First-principles data

Crystal  Space group  Case  Method  Volume [Å³ per atom]
cubic PdNi₃  Fm3̄m, cubic  at 2 GPa  MACE-MPA-0 (machine-learned potential)  12
tetragonal AlIn₂P₃  I4̄m2, tetragonal  -  PBE+D3(BJ)  24